Computed values

Ag3CuBa2O4 in C2/m, monoclinic by HSE -> calculated band gap 3.0 eV
PdPt6CaSr2B2 in C2/m, monoclinic, Al substitutional on Pt, site fraction 1/18 by HSE (remark: doubtful: it includes the strain energy of another functional's geometry) -> ΔE_sub 0.9 eV
Hf8Al in I4/mmm, (100) surface, 9.4 Å film by r²SCAN -> E_surf 2.1 J m-2
TaRu2Fe in Fm-3m, neutral Ru vacancy, 32-atom cell, from the pure elements by MACE-MPA-0 (machine-learned potential) -> E_form 1.8 eV
HgBa2O2Br2 in C2/m, monoclinic, S substitutional on Br, site fraction 1/8 by HSE -> calculated largest energy gap near the Fermi level 2.093 eV, calculated highest occupied to lowest unoccupied eigenvalue gap 2.001 eV, total magnetic moment per cell 1 Bohr magnetons
Bi3Ga4SbS8 in R-3m, rhombohedral by PET-OMat-S (machine-learned potential) -> K_0 51 GPa
LaCa2SbO6 in P21/c, monoclinic, (001) facet, slab thickness = 8.2 Å by HISS+SOC (remark: doubtful: the cells may differ in a second way, such as a distortion that only some of them made, so their differences needn't come from the stated change) -> calculated smallest valence-to-conduction band gap at the same k-point 5.272 eV
Cd4Mg4S2AsTe5 in P1, triclinic, close dopant pair by r²SCAN -> energy of the pair relative to the two isolated defects -0.558 eV
CdZn4Se3Te2 in Imm2 by GGA-PBEsol -> ΔE_f -0.5 eV atom⁻¹
MoOCl4 in I4, tetragonal, N substitutional on O, site fraction 1/4 by LDA (remark: doubtful: the cell's symmetry or starting geometry may have kept it from a lower structure) -> calculated highest occupied to lowest unoccupied eigenvalue gap 0.000 eV
InZnLaCa in F-43m, cubic, (110) facet, slab thickness = 10.7 Å by r²SCAN+SOC -> work function Φ 3.3 eV
Ba2ZnNAs in P21/m, In substituting for Zn, 1 in 8 by r²SCAN -> calculated largest energy gap near the Fermi level 0.700 eV, calculated highest occupied to lowest unoccupied eigenvalue gap 0.000 eV
AmCl3 in P63/m, hexagonal by PBEsol+U (remark: doubtful) -> electronic density of states near the Fermi level (within about 0.4 eV) 0.002 states/eV per atom
NiWSi in Pnma, orthorhombic by SevenNet-l3i5 (machine-learned potential) -> volume 13 Å3/atom
Ti8N3O2 in C2/m, monoclinic, (110) facet, slab thickness = 5.0 Å by LDA -> calculated band gap 0.0 eV
AlAgLa4 in P4/mmm, tetragonal, (110) facet, slab thickness = 5.4 Å by HSE -> electronic density of states near the Fermi level (within about 0.2 eV) 0.791 states/eV per atom